DFT results

* Ba2La2Cu2Se3S3 (#6), +3% biaxial strain in the (001) plane: PBEsol energy relative to the unstrained cell 14.65 meV/atom, mean in-plane stress, positive in tension 2.791 GPa